Computed values

formula; system; method; Hirshfeld atomic charge of Sc [e]; least positive Hirshfeld charge on one allyl ligand [e]; most positive Hirshfeld charge on one allyl ligand [e]; Sc Hirshfeld spin population; lowest Hirshfeld spin population on one allyl ligand; highest Hirshfeld spin population on one allyl ligand
gaseous Sc(allyl)3⁺; doublet, cation of: tris(allyl)scandium; ωB97X-D3(BJ); 0.50; 0.03; 0.42; 0.09; 0.01; 0.89